Simulation summary

compound	symmetry	case	theory	remark	result
the reaction WCl6* + Zn* → WCl5* + ZnCl* on W(110)	-	-	harmonic transition-state theory on RPBE//rev-vdW-DF2	only an estimate, as no saddle converged	log10 of the forward reaction rate per site in s⁻¹ at unit coverages and 200 °C 11.7; log10 of the forward reaction rate per site in s⁻¹ at unit coverages and 300 °C 11.8; log10 of the forward reaction rate per site in s⁻¹ at unit coverages and 400 °C 11.9; log10 of the reverse rate coefficient in s⁻¹ per surface site at 300 °C, for unit coverages of the reacting species -12.2
CH3NCCH2(ads) → CH3NCCH(ads) + H(ads) on the Ru(10-11) surface	-	-	RPBE//rev-vdW-DF2	-	activation barrier relative to the adsorbed reactant 0.51 eV; transition-state energy referenced to the vapour-phase reactant -1.63 eV
atomic N adsorbed on bare amorphous InGaZnO4	-	coverage 0.86 per nm²	r2SCAN+rVV10	one small patch, and a learned potential made the glass; a bond of the surface opens	Bader net charge on the adsorbed molecule or its fragments -0.41 e; change in vacuum level on adsorption -0.08 eV; adsorbate spin magnetic moment from Hirshfeld partitioning (absolute value) 0.66 μ_B
amorphous Al2O3 surface with an OH density of 7.2 nm⁻²	-	reaction GeH4 → GeH3* + H*, 1.11 nm² periodic slab model	optB88-vdW//r2SCAN+rVV10	r2SCAN+rVV10 missed its lab check on barriers; includes a surface proton's move; one patch of a glass that a learned potential made; the slab has a lower form	barrier height measured from the adsorbed state 1.37 eV
SiC	P63mc	Hf on Si's site at the single Shockley stacking fault (3,1) on (0001), 4H polytype, Zhdanov numbers counted towards the Si face, charge 0	PBEsol on rescaled r2SCAN geometries (VASP)	not checked against measurements	stacking-fault segregation energy (site closest to the fault plane, bulk k-site reference, negative if favorable) 0.173 eV; minimum segregation energy over sites near the fault (with respect to the cubic site in the bulk, negative for attraction) 0.001 eV
the gas-phase dissociative electron attachment e⁻ + SiF3(OH) → SiF3 + OH⁻	-	-	r2SCAN-D4//ωB97X-D3(BJ)	not checked against measurements	thermochemical threshold Eth(0 K) 4.09 eV
c-silicon	-	Co_i–B_Si, charge 0, spin 1, about C3v symmetry, nucleus: Si with 4 Si at 2.35 to 2.37 Å, 4.4 Å from the atom with the most spin, mean of 6 alike	HSE06	-	atomic spin population (Voronoi partitioning) 0.005 electrons; atomic s spin population ρs (PAW sphere) 0.001 electrons; p contribution to the site's PAW-sphere spin magnetisation 0.002 electrons
diplatinum silicide	I4/mmm, tetragonal	randomly distributed Pt_Si substitutional defects, concentration 18% on the silicon sublattice, 6.1 per 100 sites overall	PBEsol	even the perfect host changes shape in PBEsol, so it may not keep this structure; a cell changed shape, which a film might not allow	electronic density of states at the Fermi energy, N(EF) 0.38 states/(eV atom)
the reaction Mo(CO)2* → Mo(CO)* + CO* on Mo(110)	-	-	rev-vdW-DF2	this method missed its lab check; an earlier saddle may be higher; the saddle is mainly another motion than the bond's breaking; the top lies below the separated reactants or products	activation barrier relative to the adsorbed reactant 0.41 eV
gas-phase reaction Pt(CO)3(PMe3) → Pt(CO)2(PMe3) + CO	-	-	a collision-limit estimate on CCSD(T)//PBE0-D3(BJ)	not checked against measurements; at the collision or kT/h limit	upper bound on log10(k∞/s⁻¹) at 300 °C 13.1; upper bound on log10(k∞/s⁻¹) at 400 °C 13.1
monoclinic hafnium oxide	-	technetium atom occupying a hafnium lattice site, spin magnetic moments of 1 and 2 μB in charge states +2 and +1, respectively	r2SCAN	such values missed their lab check	PL FWHM (0 K, electron capture, initial charge +2) 0.50 eV
dissociative electron attachment to gas-phase Si(NH2)2 forming NH2⁻ and Si(NH2)	-	-	ωB97M-V//ωB97X-D3(BJ)	not checked against measurements	thermochemical threshold Eth(0 K) 3.67 eV
β-Si3N4(0001) surface with 6.0 NH2 and 6.0 NH groups per nm²	-	surface N atom (bonded to 2 H and Si, and to Zr of the adsorbate; donating an H bond to N; level with the adsorbate-free surface's top heavy atom; one of 3 alike) beside the adsorbed product of the step N-H* + ZrCl4 → N-ZrCl3* + HCl, 0.67 nm⁻² coverage	r2SCAN+rVV10	the product may have lower forms	nitrogen–hydrogen bond length 1.01 Å; nitrogen–silicon bond length 1.74 Å; N(surface)-Zr(adsorbate) bond distance 2.46 Å; H···N distance of the donated hydrogen bond 2.26 Å
rutile tin dioxide	P42/mnm, tetragonal	Hg_Sn defect, net charge -2 e	r2SCAN	such values missed their lab check	initial-state O 1s core-level shift (CLS) in binding energy vs. pristine bulk, mean over 2 atoms 2.2 Å from the defect centre -1.32 eV; initial-state O 1s core-level shift (CLS) in binding energy vs. pristine bulk, mean over 4 atoms 2.3 Å from the defect centre -1.58 eV; initial-state O 1s core-level shift (CLS) in binding energy vs. pristine bulk, mean over 4 atoms 3.6 Å from the defect centre -0.60 eV
gaseous P2	-	name: diphosphorus	ωB97M-V//ωB97X-D3(BJ)	-	IP_vert 10.38 eV
one In atom on a perfect InSe monolayer without a substrate	-	-	RPBE on r2SCAN+rVV10 geometries	not checked against measurements	Eb for penetration through the sheet, from the landing site 2.13 eV